At the r2SCAN level, Be₈B₂Cl₅F₁₇ (Pm) shows an energy of formation of -2.97 eV/atom.

At the r²SCAN+rVV10 level, BaAl2Te4 (P4/nbm) shows a bulk modulus of 26 GPa.

According to r2SCAN, Cu₃AsTe₄ (P6₃mc) has a calculated band gap of 0.00 eV.

At the r2SCAN level, Mg₇HgCd₁₆Zn₈O₃₂(010) surface (C2/m) shows a surface energy of 1.09 J/m2.

At the r2SCAN level, W₂Be₃Si(101̄4) surface (R3̄m) shows a surface energy of 2.61 J/m2.

According to r2SCAN, SrRu₂O₈ (I4̄) has a volume of 16.2 Å³/atom.

At the r2SCAN level, the (51-2) surface of WAl3 (C2/m) shows a work function of 4.53 eV.

At the r²SCANh level, RaCa₇W₈O₃₂ (P4̄) shows a density of 6.37 g/cm³ and an energy above competing phases of 22 meV/atom.